DFT (r2SCAN) run on half-Heusler YNiBi [F-43m] finished: cell volume per atom = 22.4 Å^3/atom
DFT (r2SCAN) run on InGa3Al2N6 [R3], -1% (11-20) biaxial strain finished: electron effective mass = 0.22 m₀
PET-OMat-S (machine-learned potential) run on CaLaIrAu [Amm2] finished: bulk modulus B_0 = 68 GPa
MACE-MPA-0 (machine-learned potential) run on Fe2CoCuB4 [Imm2], -1.6% axial strain in the [100] direction finished: cell volume per atom = 7.8 Å^3/atom